Simulation summary

reaction (EtCp)* → cyclo[C(CHCH3)CHCHCHCH]* + H* on Si-terminated CoSi2(111); r2SCAN+rVV10//rev-vdW-DF2 (remark: the same calculation in rev-vdW-DF2 missed its lab check; the barrier may be too low, as DFT didn't follow the whole path); activation barrier from the adsorbed reactant 0.94 eV